First-principles data

PBEsol+D3(BJ) run on Mg6S4SeTe in P3m1 finished: computed band gap = 1.11 eV
WC run on YSc2N3 in C2/m finished: computed band gap = 0.00 eV